Computed values

compound, space group, functional, density of states N(E) averaged over approximately EF ± 0.2 eV [states/eV per atom], average vF [10⁵ m/s]
CuAl, R-3m, DFT (PBEsol), 0.311, 9.483